First-principles data

α-cristobalite SiO₂ (101) with silanol number αOH = 4.9 nm⁻² (single silanols), surface O atom (bonded to Si, and to Hf of the adsorbate; 0.3 Å below the adsorbate-free surface's top heavy atom) beside the adsorbed product of the step O-Hf(NEtMe)3* + H2 → O-HfH(NEtMe)2* + HNEtMe (earlier: Hf(NEtMe)4 binds at O-H and loses NEtMe as HNEtMe), coverage 0.61 per nm² / PBEsol ΔSCF on r2SCAN+rVV10 geometries (remark: its lab check passed, but had no case like this; the product may have lower forms) / core-level O 1s binding energy (from the vacuum level of the adsorbate-free surface, calibrated to one measured line): 536.54 eV / core-level O 1s binding-energy shift (relative to the substrate's own line): -1.41 eV